{"compound": "B4NAsSb2", "space_group": "P3m1, #156", "method": "hybrid DFT (HSE06)", "average DOS within approximately ±0.2 eV of the Fermi level [states/eV per atom]": 0.081}
{"compound": "Ni7W", "space_group": "I4/mmm, #139", "method": "v2-sregTM", "average DOS within approximately ±0.2 eV of the Fermi level [states/eV per atom]": 1.024}
{"compound": "Au3La4Ge", "space_group": "Pmm2, #25", "method": "mBEEF", "average DOS within approximately ±0.2 eV of the Fermi level [states/eV per atom]": 0.827}
{"compound": "CoTa7", "space_group": "Pm-3, #200", "system": "+1.5% isotropic strain within the (001) plane", "method": "hybrid DFT (HSE06)", "average DOS within approximately ±0.2 eV of the Fermi level [states/eV per atom]": 0.593}
{"compound": "FeB4", "space_group": "Pnnm", "method": "OFR2", "average DOS within approximately ±0.2 eV of the Fermi level [states/eV per atom]": 0.373}
{"compound": "Mo2W3Ta3", "space_group": "Immm, #71", "method": "DFT (r2SCAN)", "average DOS within approximately ±0.2 eV of the Fermi level [states/eV per atom]": 0.469}
{"compound": "Al5Ti4Cu", "space_group": "P4/mmm, #123", "system": "sheared by +2.25% between the [001] and [110] axes", "method": "TASK", "average DOS within approximately ±0.2 eV of the Fermi level [states/eV per atom]": 0.590}
{"compound": "CoRu7Mo2", "space_group": "P3m1, #156", "method": "OFR2", "average DOS within approximately ±0.2 eV of the Fermi level [states/eV per atom]": 0.963, "electron spin polarization in an energy window around E_F [%]": -2.60, "maximum spin magnetic moment on a single atom [μ_B]": 1.017}
{"compound": "In2AlN2P", "space_group": "P3m1, #156", "method": "hybrid DFT (HSE06)", "average DOS within approximately ±0.2 eV of the Fermi level [states/eV per atom]": 0.068}
{"compound": "Ca2Ni3PdGe2P2", "space_group": "C2", "method": "DFT-LDA", "average DOS within approximately ±0.2 eV of the Fermi level [states/eV per atom]": 0.554}
{"compound": "ordered Y2Si2.5Ge0.5", "space_group": "C2/m, #12", "system": "-0.5% axial strain in the [001] direction", "method": "DFT (r2SCAN)", "average DOS within approximately ±0.2 eV of the Fermi level [states/eV per atom]": 0.250, "strain energy E_s [meV/atom]": 0.113, "uniaxial stress σ (positive in tension) [GPa]": -0.596}
{"compound": "RhCo5Mo2", "space_group": "Amm2, #38", "system": "+3% isotropic strain within the (010) plane", "method": "DFT (PBEsol)", "average DOS within approximately ±0.2 eV of the Fermi level [states/eV per atom]": 0.812, "electron spin polarization in an energy window around E_F [%]": -1.19, "maximum spin magnetic moment on a single atom [μ_B]": 0.547, "strain energy E_s [meV/atom]": 33.47, "mean in-plane normal stress in the tension-positive convention [GPa]": 14.92}
{"compound": "NiCoMnV", "space_group": "Pmmm, #47", "method": "DFT-LDA", "average DOS within approximately ±0.2 eV of the Fermi level [states/eV per atom]": 0.866, "⟨v_F⟩ [10⁵ m/s]": 2.970, "electron spin polarization in an energy window around E_F [%]": 14.37, "Hill shear modulus [GPa]": 141.1, "E_Hill [GPa]": 360.2, "maximum spin magnetic moment on a single atom [μ_B]": 1.213}
{"compound": "Al3CoPtRu", "space_group": "P4mm, #99", "method": "DFT (PBEsol)", "average DOS within approximately ±0.2 eV of the Fermi level [states/eV per atom]": 0.344, "electron spin polarization in an energy window around E_F [%]": 5.28, "maximum spin magnetic moment on a single atom [μ_B]": 0.302}
{"compound": "Ga2Ir3Ti", "space_group": "P4/mmm, #123", "system": "at a pressure of 5 GPa", "method": "hybrid DFT (HSE06)", "average DOS within approximately ±0.2 eV of the Fermi level [states/eV per atom]": 0.192, "Hill shear modulus [GPa]": 115.4, "E_Hill [GPa]": 304.2, "c13 [GPa]": 209.9, "c33 [GPa]": 405.0, "c44 [GPa]": 107.3}
{"compound": "Sn2InPd3", "space_group": "P6/mmm, #191", "system": "at the lattice parameters of Ni3InSn2", "method": "DFT (PBEsol)", "average DOS within approximately ±0.2 eV of the Fermi level [states/eV per atom]": 0.258, "Hill shear modulus [GPa]": 81.74, "E_Hill [GPa]": 223.3, "c11 [GPa]": 403.0, "c12 [GPa]": 244.9, "c13 [GPa]": 193.1}